Calculated properties

We ran r²SCAN+rVV10 on C$_{10}$H$_{26}$Cl$_2$N$_6$NiO$_8$ in P$\bar{1}$ and found that its distance to the next valence band of its spin is 0.09 eV and its distance to the valence top of the other spin is 0.23 eV.
When TcNa$_3$KO$_5$ in C2/m is calculated with r²SCAN, the distance to the next valence band of its spin is 0.00 eV.
We ran r²SCAN+rVV10 on PaCe$_3$Rb$_3$Te$_8$ in R$\bar{3}$m and found that its distance to the next valence band of its spin is 0.16 eV and its distance to the valence top of the other spin is 1.02 eV.
We ran r²SCAN+rVV10 on PuTbK$_2$Te$_4$ in P2/m and found that its distance to the next valence band of its spin is 0.10 eV.
When Fe$_2$AgRbBr$_8$ in P$\bar{3}$ is calculated with r²SCAN+U+rVV10, the distance to the next valence band of its spin is 0.00 eV.
We ran r²SCAN+U on CeCa$_2$RbCl$_8$ in P2/m and found that its distance to the next valence band of its spin is 1.42 eV and its distance to the valence top of the other spin is 1.42 eV.
We ran r²SCAN+U on FeMgLa$_2$O$_6$ in C2/m and found that its distance to the next valence band of its spin is 0.52 eV.
When FeSeO$_4$F in C2/c is calculated with r²SCAN+U, the distance to the next valence band of its spin is 0.06 eV.
We ran r²SCAN+U on Ti$_4$MgO$_8$ in F$\bar{4}$3m and found that its distance to the next valence band of its spin is 0.04 eV.
When Ni$_2$ZnHgF$_8$ in Cmmm is calculated with r²SCAN+U, the distance to the next valence band of its spin is 0.00 eV.
We ran r²SCAN+U+rVV10 on TiHfCl$_6$ in P$\bar{3}$1c and found that its distance to the next valence band of its spin is 0.00 eV.
We ran r²SCAN+U on Mn$_3$SbP$_4$O$_{16}$ in Pm and found that its distance to the next valence band of its spin is 0.15 eV.
We ran r²SCAN on PtScF6 in P-1 and found that its distance to the next valence band of its spin is 0.88 eV.
When SrZnCr(PO₄)₂ in #2 is calculated with r²SCAN+U, the distance to the next valence band of its spin is 0.91 eV.
We ran r²SCAN on NpCs$_4$F$_{10}$ in I4/m and found that its distance to the next valence band of its spin is 0.01 eV.
When TiNa$_3$P$_3$O$_9$N in P1 is calculated with r²SCAN+U, the distance to the next valence band of its spin is 0.00 eV and the distance to the valence top of the other spin is 2.47 eV.
We ran r²SCAN on RuSnAcO$_6$ in P$\bar{3}$1c and found that its distance to the next valence band of its spin is 0.00 eV.
We ran r²SCAN+U+rVV10 on CrNaFr$_2$Cl$_6$ in Fm$\bar{3}$m and found that its distance to the next valence band of its spin is 0.00 eV.
When CuHPO$_3$·2H$_2$O in P2$_1$2$_1$2$_1$ is calculated with r²SCAN, the distance to the next valence band of its spin is 0.06 eV.
When La3BiMn8O20 in Pm is calculated with r²SCAN+U, the distance to the next valence band of its spin is 0.00 eV.
When TlMnSe$_2$O$_8$ in C2/m is calculated with r²SCAN, the distance to the next valence band of its spin is 0.98 eV.
We ran r²SCAN+rVV10 on PuHo$_2$Cs$_2$S$_6$ in C2/m and found that its distance to the next valence band of its spin is 0.26 eV.
We ran r²SCAN+U on langbeinite-type Mo$_3$Ni$_2$Cs$_2$O$_{12}$ and found that its distance to the next valence band of its spin is 0.00 eV.
We ran r²SCAN+rVV10 on C34H32CoN6O6 in P-1 and found that its distance to the next valence band of its spin is 0.03 eV and its distance to the valence top of the other spin is 0.26 eV.
When berthierite (FeSb$_2$S$_4$) in Pnma is calculated with r²SCAN, the distance to the next valence band of its spin is 0.00 eV.
When OsHgSr$_2$O$_6$ in R3 is calculated with r²SCAN, the distance to the next valence band of its spin is 0.01 eV.
When CuK$_2$P$_4$O$_{12}$ in Cc is calculated with r²SCAN, the distance to the next valence band of its spin is 0.00 eV and the distance to the valence top of the other spin is 0.46 eV.
We ran r²SCAN on LiEu2RuO6 in P21/c and found that its distance to the next valence band of its spin is 0.00 eV.
We ran r²SCAN+rVV10 on MnCd$_3$Se$_4$ in P$\bar{4}$3m and found that its distance to the next valence band of its spin is 0.00 eV.
We ran r²SCAN+rVV10 on C$_{20}$H$_{16}$FeN$_6$O$_{10}$ in P$\bar{1}$ and found that its distance to the next valence band of its spin is 2.34 eV and its distance to the valence top of the other spin is 1.52 eV.
We ran r²SCAN on TaCr$_3$Ag$_2$S$_8$ in P2/m and found that its distance to the next valence band of its spin is 0.03 eV.
When RbVS2 in C2/c is calculated with r²SCAN+rVV10, the distance to the next valence band of its spin is 0.00 eV.